First-principles data

Compound  Space group  Case  Method  Result
Y2Ni2Cu3  C2/m  (100) surface, 8.8 Å film  r2SCAN+rVV10  work function 3.13 eV
NaLuSe<sub>2</sub>  R-3m  (11-20) surface plane, film thickness 4.0 Å  HSE06  calculated band gap 3.47 eV
Y<sub>3</sub>Sc<sub>3</sub>In<sub>2</sub>N<sub>8</sub>  P2/m  -  HSEsol  calculated widest gap near the Fermi level 1.748 eV; calculated gap between filled and empty levels 1.748 eV
CuCd<sub>2</sub>InSe<sub>4</sub>  Cm  -  PET-OMAD-S (machine-learned potential)  volume 26.0 Å³/atom